Calculated properties

crystal; system; method; remark; Zn 2p3/2 BE shift from the substrate signal [eV]
amorphous InGaZnO4 bearing 6.9 OH groups per square nanometer; "surface Zn atom (bonded to 3 O, and to O of the adsorbate; 3.4 Å below the adsorbate-free surface's top heavy atom) beside the adsorbed product of the step O-Zr(NEtMe)3* + H2O → O-Zr(NEtMe)2(OH)* + HNEtMe (earlier: Zr(NEtMe)4 binds at O-H and loses NEtMe as HNEtMe), adsorbed at a surface density of 0.86 × 10¹⁴ per cm²"; HSE06 ΔSCF on r²SCAN+rVV10 geometries; "its lab check passed, but had no case like this; one small patch, and a learned potential made the glass; the surface is metastable, as it has a lower form; the product may have lower forms"; 0.03